Simulation summary

[GGA-PBEsol] β-Si3N4(0001) with 6.0 Si-H and 6.0 NH per nm², band of the bend of SiH bonded to three N (mixed with the antisymmetric Si-N stretch of NH bonded to two Si; the higher in wavenumber of 2 such; 3 modes per cell), 1.5 nm² cell (remark: not checked against measurements; less sure, as it couples to atoms that were held): IR band intensity per simulation cell (electric field along the surface normal) = 15 km/mol
[r²SCAN] a-In-Zn-O (cation ratio In:Zn = 1:1), O atom (bonded to 2 In and 2 Zn; 2.65 Å from the defect) at interstitial H (charge -1; as H on metal; nearest metals Zn at 1.6 Å, Zn at 1.8 Å, In at 2.6 Å, In at 2.8 Å and Zn at 3.2 Å) (remark: not checked against measurements; a learned potential made the glass; usually not the lowest form at this charge; includes a lasting rearrangement of the glass; without the cell's charged background, about 0.2 eV higher per unit of positive charge; with the core hole its sign may differ): initial-state ΔBE(O 1s) vs. the O mean in the defect-free film = 0.09 eV, initial-state O 1s core-level binding energy shift relative to the same atom in the defect-free structure = -0.08 eV
[PBE0-D3(BJ)/SMD//B3LYP-D4 with 12 explicit outer waters] [Sc(H2O)7]³⁺(aq) + C2H6O7P2²⁻(aq) ⇌ [Sc(C2H6O7P2)(H2O)5]⁺(aq) + 2 H2O, ligand, in any protonation state: 1-hydroxyethane-1,1-diphosphonate (remark: the same calculation in ωB97M-V/SMD missed its lab check; the method's mean absolute error on like measurements is 2.2 log units): lg K for complex formation at 25 °C = 11.4
[B2GP-PLYP-D3(BJ)//ωB97X-D3(BJ)] dissociative ionization of gaseous Pt(CO)3(NH3) to Pt(CO)3⁺ + NH3 + 2e⁻ by electron impact (remark: not checked against measurements): thermodynamic threshold energy at 0 K = 8.94 eV